Calculated properties

With r2SCAN+D4, we obtain for NH4PI4 (space group P-1) an average volume per atom of 26.5 Å^3/atom.
Calculations on PrMg4Pd2Pb (space group I4/mmm) with r²SCAN (remark: 4f moments left out; the magnetic order is undecided) yield a max. atomic moment of 0.25 μB, a μ_0M_s of 0.00 T, an unsigned degree of spin polarisation at EF of 0.0 % and a FM stabilisation energy against the most favourable competing order of -6.2 meV per magnetic atom.
Calculations on LaAsS (space group P4/nmm) with r²SCAN yield a formation energy of -1.86 eV/atom.
Calculations on PdBi2 (space group Pa-3) (compare: structure) with LDA yield a LDA-calculated energy gap of 0.00 eV. As measured, PdBi2 (α, C2/m) has a band gap of 0 eV (a metal, no gap).
With r²SCAN, we obtain for ScOsPdAl (space group F-43m) a bulk modulus of 177 GPa.
Calculations on Sr3SiO5 (space group I4/mcm) with r²SCAN yield a formation energy of -3.21 eV/atom.
With r2SCAN linear response, we obtain for Mn5Ge3N8 (space group P1) (transition: Néel) a molecular-field Néel point from a linear-response calculation of 754 K, a linear-response Curie–Weiss temperature ΘCW of -895 K, a width of the magnon spectrum calculated by linear response of 106 meV and a spin-wave velocity vsw from linear-response theory of 28.9 km s⁻¹.
With r²SCAN, we obtain for Li2NbH7 (space group I4/mmm) a formation energy of -0.22 eV/atom.
With GGA-PBE, we obtain for Li5BO4 (space group Pmmn) a magnetization M of 0.00 Bohr magnetons per atom.
Calculations on Rb2WBr6 (space group I4/mmm) with r²SCAN yield a crystallographic density Dx of 4.63 g/cm^3 and an atomization energy per atom of 3.21 eV/atom.
With r2SCAN+rVV10, we obtain for CuAl2Cl7 (space group Cc) an average volume per atom of 24.4 Å^3/atom.
Calculations on CuScSiSe4 (space group I-4) with r2SCAN+rVV10 yield a modulus of rigidity of 13 GPa and a Young's modulus E of 36 GPa.
Calculations on LaMgPt2Si (space group P4/nmm) with GGA-PBE yield an average volume per atom of 20.1 Å^3/atom.
Calculations on CaRu2P2 (space group I4/mmm) with r2SCAN+rVV10 yield a crystallographic density Dx of 6.35 g/cm^3, an energy above the convex hull of competing phases of -155 meV/atom, an atomization energy per atom of 5.56 eV/atom and a density of states at the Fermi level of 0.25 per eV per atom.
Calculations on CaIrPtB2 (space group F222) with r²SCAN yield a crystallographic density Dx of 10.00 g/cm^3, an atomization energy per atom of 6.16 eV/atom and a density of states at the Fermi level of 0.33 per eV per atom.
With HSE, we obtain for Rb2ThUO6 (space group Fm-3m) a theoretical minimum direct band gap of 3.81 eV.
Calculations on Mn(HCO3)2 (space group C2/c) with r2SCAN+U+rVV10 yield a max. atomic moment of 4.34 μB, a μ_0M_s of 0.00 T and a FM stabilisation energy against the most favourable competing order of -5.5 meV per magnetic atom.
With HSEsol, we obtain for CsLiSe (space group P4/nmm) a magnetization M of 0.00 Bohr magnetons per atom.
Calculations on Ti6P2N (space group C2/m) with r²SCAN yield an average volume per atom of 13.8 Å^3/atom.
With r²SCAN, we obtain for WMo3Si8 (space group C222) a formation energy of -0.41 eV/atom.
Calculations on Sr4HgCdPb2 (space group R-3m) with r²SCAN yield a crystallographic density Dx of 6.71 g/cm^3, an energy above the convex hull of competing phases of 2 meV/atom, an atomization energy per atom of 2.45 eV/atom and a density of states at the Fermi level of 0.033 per eV per atom.
With r2SCAN+rVV10, we obtain for RbPtPb3 (space group P63/mmc) a modulus of rigidity of 8 GPa and a Young's modulus E of 21 GPa.
Calculations on CoAsO4 (space group P3121) with r2SCAN+U yield a crystallographic density Dx of 3.81 g/cm^3 and an energy above the convex hull of competing phases of 102 meV/atom.
Calculations on W4Re2BC4 (space group R-3m) (no spin) with r²SCAN yield a crystallographic density Dx of 16.27 g/cm^3, an atomization energy per atom of 7.68 eV/atom and a density of states at the Fermi level of 0.231 per eV per atom.